{"formula": "Ca2Cu2AsSb", "sg": "P-6m2", "case": "+2.4% biaxial strain in the (10-10) plane, other dimensions held", "xc": "DFT-r2SCAN", "remark": "without LO-TO splitting", "highest phonon wavenumber at q = 0 (without LO–TO splitting) [cm⁻¹]": 224}
{"formula": "monoclinic ordered SrSe0.6S0.2Te0.2", "sg": "Cm, No. 8", "xc": "DFT-r2SCAN", "ρ [g/cc]": 4.388, "⟨dNN⟩ [Å]": 3.074, "lattice parameter a [Å]": 14.10, "b-axis length [Å]": 6.340, "cell parameter along the c axis [Å]": 9.981, "β (conventional cell) [°]": 134.9}